Calculated properties

| Formula | System | Theory | Remark | Result |
|---|---|---|---|---|
| theta-alumina | V_Al–Hᵢ complex, charge -1, spin 1/2, on the Al site with 4 O at a mean 1.77 Å, about Cs symmetry, nucleus: Al with 6 O at 1.85 to 2.04 Å, 1.89 Å from the atom with the most spin, mean of 2 alike | DFT-HSE06 | - | ²⁷Al quadrupolar coupling constant 3.43 MHz; EFG asymmetry parameter η 0.21; local spin population from Voronoi analysis -0.005 electrons; PAW-sphere s spin population of the atom -0.003 electrons; integrated p spin density inside the atomic PAW sphere -0.005 electrons; N_d↑ − N_d↓ in the atom's PAW sphere -0.001 electrons |
| aluminum nitride (AlN) | Zn_Al–Hᵢ complex, charge -1, spin 1/2, about Cs symmetry, nucleus: Al with 4 N at 1.84 to 1.91 Å, 3.9 Å from the atom with the most spin, mean of 2 alike | r2SCAN on HSE06 geometries | this charge is never the stable one | ²⁷Al quadrupolar coupling constant -3.81 MHz; local spin population from Voronoi analysis 0.015 electrons |